Within PET-MAD-S 1.6 (machine-learned potential), K6HgTe4 (P63mc) is found to have a lowest optical-branch frequency at the BZ center (negative for an imaginary mode) of 31.63 cm-1.